Calculated properties

Calculations on PuVO3 (Pnma) with r²SCAN+U yield a ΔEf of -3.08 eV/atom.

With DFT (r2SCAN), we obtain for shortite Na2Ca2(CO3)3 a ΔEf of -2.24 eV/atom.

Calculations on NaRu2Ge2 (I4/mmm) with DFT (r2SCAN) yield a ΔEf of -0.19 eV/atom.

Calculations on tantalum monoboride (TaB) (Cmcm) with DFT (r2SCAN) yield a ΔEf of -0.89 eV/atom.

Calculations on Sc2IrCd (Fm-3m) with DFT (r2SCAN) yield a ΔEf of -0.67 eV/atom.

With r²SCAN+rVV10, we obtain for AlPS4 (I-4) a ΔEf of -0.69 eV/atom.

With DFT (r2SCAN), we obtain for TiTaNi6 (Pmm2) a ΔEf of -0.37 eV/atom.

With PBE+U, we obtain for FeAuF4 (C2/m) a ΔEf of -1.98 eV/atom.

With DFT (PBE), we obtain for ErOsSi (Pnma) a ΔEf of -0.70 eV/atom.

As measured, Ni3C (hexagonal, R-3c) has a formation enthalpy of 36 kJ/mol (298 K). Calculations on rhombohedral trinickel carbide with DFT (PBE) yield a ΔEf of 0.06 eV/atom.

Calculations on MnF2·H2O (Amm2) with r²SCAN+U+rVV10 yield a ΔEf of -2.01 eV/atom.

With hybrid DFT (HSE06), we obtain for CsAu3S2 (P-3m1) a ΔEf of -0.57 eV/atom.

Calculations on Rb2Al2Sb2O7 (P-3m1) with r²SCAN+rVV10 yield a ΔEf of -2.37 eV/atom.

Experimentally, V2O5 (Pmmn) has a formation enthalpy of -373 kcal/mol, or -2.31 eV/atom (298 K). Calculations on vanadia (V2O5) (C2) with DFT (r2SCAN) yield a ΔEf of -2.43 eV/atom.

With DFT (r2SCAN), we obtain for Ba12Ni2Sn5 (P3) (non-spin-polarized) a ΔEf of -0.54 eV/atom.

Measurements on Li2Te (Fm-3m) find a formation enthalpy of -355.64 kJ/mol (298.15 K). Calculations on dilithium telluride (Li2Te) (P4/nmm) with DFT (PBE) yield a ΔEf of -0.99 eV/atom.